Computed values

underdense amorphous InGaZnO4 of density 4.75 g/cm³, metal with a share of the trapped electrons at an O vacancy (charge 0) by r²SCAN (remark: such values missed their lab check; a learned potential made the glass; some sites aren't minima in HSE06; some sites include a lasting rearrangement of the glass) -> ⁷¹Ga QCC magnitude (C_Q), avg. of 16 sites where the metal is Ga 18.3 MHz, minimum magnitude of C_Q(⁷¹Ga) over 16 such Ga sites 10.0 MHz, magnitude of the strongest ⁷¹Ga NMR quadrupolar coupling C_Q among 16 such Ga sites 27.1 MHz, 1σ spread in the absolute ⁷¹Ga quadrupole coupling constant C_Q across 16 sites where the atom is Ga 6.5 MHz